Calculated properties

According to r²SCAN+rVV10, the reaction [C4H3S]* + Mo(CO)6 → [C4H3S]Mo(CO)5* + CO at a full inhibitor layer of thiophene (bound by thiophene → C4H3S* + ½ H2; 3.9 per nm²) on clean TiN(100) (1.78 nm² cell) has a Bader charge of the reacting S atom at the transition state of 0.08 e, a Bader charge of the reacting Mo atom at the transition state of 1.43 e and a Bader charge of the reacting C atom at the transition state of 1.16 e. At the r²SCAN+rVV10 level, the reaction CH3S* + H2O → MeSH + OH* at a full inhibitor layer of methanethiol (bound by MeSH → CH3S* + ½ H2; 6.3 per nm²) on clean Ru(0001) (1.57 nm² cell) shows a Bader charge of the reacting S atom at the transition state of -0.05 e, a Bader charge of the reacting O atom at the transition state of -1.12 e and a Bader charge of the reacting H atom at the transition state of 0.11 e.